LiVO2 (space group Fd-3m)
functional: r2SCAN
E_f: -2.54 eV atom⁻¹

YAu8In (space group Pm)
functional: PBE
E_f: -0.33 eV atom⁻¹

Rb2O (space group I4/m)
functional: r²SCAN+rVV10
E_f: -1.03 eV atom⁻¹
observed: Rb2O (antifluorite, Fm-3m): formation enthalpy -330 kJ/mol (298 K)

BaZnOTe (space group P3m1)
functional: HSE06
E_f: -1.75 eV atom⁻¹

Sr4ScSbS4 (space group I4/m)
functional: vdW-DF3-opt2
E_f: -1.93 eV atom⁻¹

CsCuHfTe3 (space group Cmcm)
functional: PBE
E_f: -0.77 eV atom⁻¹

Lu2OCl (space group P-3m1)
functional: r²SCAN+rVV10
E_f: -2.36 eV atom⁻¹

ReFeP (space group P-62m)
functional: r2SCAN
E_f: -0.26 eV atom⁻¹

V3Cr3Si2 (space group R32)
functional: r2SCAN
E_f: -0.39 eV atom⁻¹

ordered Sn0.5Ge0.5S (space group P6_3mc)
functional: r²SCAN+rVV10
E_f: -0.33 eV atom⁻¹

AgCu2TaTe4 (space group P-42m)
functional: r²SCAN+D3
E_f: -0.26 eV atom⁻¹

Ba2PbI6 (space group P-62m)
functional: r²SCAN+rVV10
E_f: -1.63 eV atom⁻¹